DFT results

Compound  Symmetry  Functional  Volume per atom [Å³/atom]
TaNbIrAl3  P63mc  BEEF-vdW  15.6